Simulation summary

LiPd2Sb2 in P-6m2; r2SCAN meta-GGA; bulk modulus B_0: 97 GPa